Simulation summary

formula  space group  system  theory  remark  result
a-Si₃N₄ slab terminated by NH₂ (4.3 nm⁻²) and NH (4.3 nm⁻²)  -  reaction Mo(PhEt)2 → Mo(PhEt)* + PhEt (Mo(PhEt)2 = bis(ethylbenzene)molybdenum) at a full inhibitor layer of butanal (bound by butanal → C4H8O*; 0.9 per nm²), 1.16 nm² cell, gas at 10 Pa  transition-state theory on ωB97M-V//r²SCAN+rVV10  not checked against measurements; crowded by its periodic images; from a constrained structure, not a true saddle; its edge-sharing tetrahedra may be unusually reactive; one patch of a glass that a learned potential made; the separated products may be too high; the slab has a lower form; with estimated vibrations  log10 of the net rate per site in s⁻¹, ignoring competing reactions (150 °C) -12.6; log10 of the net rate per site in s⁻¹, ignoring competing reactions (250 °C) -9.4; log10 of the net rate per site in s⁻¹, ignoring competing reactions (350 °C) -7.8
4H-SiC  P63mc  O on C's site next to O on C's site, in its lowest form at each charge  HSE06  not checked against measurements  transition level above valence band (0/-1) 3.09 eV; pressure coefficient of the transition level's height above the valence band (0/-1) -1 meV/GPa; pressure coefficient of the transition level's depth below the conduction band (0/-1) 3 meV/GPa
reaction [Cu(H₂O)₆]²⁺ + C₂H₆O₇P₂²⁻ ⇌ [Cu(C₂H₆O₇P₂)(H₂O)₃] + 3 H₂O in aqueous solution  -  ligand, in any protonation state: 1-hydroxyethane-1,1-diphosphonate  ωB97M-V/SMD//B3LYP-D4 with 12 explicit outer waters  this method missed its lab check; the method's mean absolute error on like measurements is 1.8 log units  log10 of the binding constant at 25 °C 7.8; standard Gibbs energy of reaction at 25 °C -44.7 kJ/mol
Si(110) slab with H atoms on the remaining surface sites  -  band of the bend of SiH bonded to three Si (the lower in wavenumber of 2 such; 2 modes per cell) at the reacting site after the step Si2H6(g) → SiH3* + SiH3* (at two bonded surface atoms (bare Ge and bare Ge)), 1.3 nm² cell  rev-vdW-DF2  not checked against measurements; the product may have lower forms  infrared intensity (per cell, field normal to the surface) 1.0 km/mol
amorphous In-Zn oxide (In:Zn = 2:1)  -  In atom (bonded to 6 O; to 5 O without the defect; 3.73 Å from the defect) at an O vacancy holding one H (charge +1; as H on metal; the missing O was bonded to 3 In; nearest metals In at 2.0 Å, In at 2.1 Å, In at 2.8 Å, In at 3.3 Å and In at 3.7 Å)  r2SCAN  such values missed their lab check, which had only other elements; a learned potential made the glass  quadrupole coupling C_Q of ¹¹⁵In -204 MHz; field-gradient asymmetry η 0.54
aqueous-phase Si–C scission by OH⁻ in the Si(OH)₃-CH₂SiH₃ cluster model of SiC or SiCO  -  6 further explicit waters, etchant at 1 mol/L, associative path  LC-ωPBE-D3(BJ)/SMD//B3LYP-D4  this method missed its lab check  Gibbs energy of the reactant complex relative to the separated reactants (25 °C) -15.4 kJ/mol; Gibbs energy of the first transition state relative to the separated reactants (Si-O forms, 25 °C) 47.4 kJ/mol; Gibbs energy of the intermediate relative to the separated reactants (adduct, 25 °C) 32.6 kJ/mol; Gibbs energy of the second transition state relative to the separated reactants (Si-C breaks and H transfer, 25 °C) 109.1 kJ/mol; Gibbs energy of the product complex relative to the separated reactants (25 °C) -83.6 kJ/mol
gaseous Mo(NH2)3  -  name: triamidomolybdenum  ωB97X-D3(BJ)  -  Hirshfeld charge on the Mo atom 0.62 e; Hirshfeld charge on each amido ligand -0.21 e; Hirshfeld spin population on the Mo atom 2.77; Hirshfeld spin population on each amido ligand 0.08
NH adlayer on the Ir(211) surface  -  1.09 nm² cell  r²SCAN+rVV10//rev-vdW-DF2  -  mean formation energy per adsorbate (0.9 per nm², against NH3(g) and H2(g)) -0.45 eV; mean formation energy per adsorbate (3.7 per nm², against NH3(g) and H2(g)) -0.20 eV; mean formation energy per adsorbate (5.5 per nm², against NH3(g) and H2(g)) 0.00 eV; mean formation energy per adsorbate (7.3 per nm², against NH3(g) and H2(g)) 0.16 eV; mean formation energy per adsorbate (9.1 per nm², against NH3(g) and H2(g)) 0.28 eV; mean formation energy per adsorbate (11.0 per nm², against NH3(g) and H2(g)) 0.37 eV
SiH3(NMe2) adsorbed on bare Ge(100), with buckled dimers (p(2×2))  -  coverage 0.78 per nm², intact  r²SCAN+rVV10  -  net Bader charge on the adsorbate 0.06 e; vacuum level shift on adsorption -0.83 eV
InF3(01-12)  -  reaction InH* + 2 F* → In vacancy + InHF2(g) at a top In atom (originally bonded to 6 F), 1.17 nm² cell  rev-vdW-DF2//r²SCAN+rVV10  not checked against measurements; a state may be metastable  desorption energy of the etch product 3.22 eV
conversion of adsorbed CH₃OH and adsorbed chlorine into adsorbed CH₃O and adsorbed HCl on Ru(0001)  -  -  optB88-vdW//rev-vdW-DF2  the same calculation in rev-vdW-DF2 missed its lab check; only an estimate, as no saddle converged  activation barrier from the separately adsorbed reactants 1.39 eV
the gas-phase dissociation YH(OMe)2⁻ → YH(OMe) + OCH3⁻  -  -  ωB97M-V//ωB97X-D3(BJ)  not checked against measurements  dissociation energy at 0 K 3.90 eV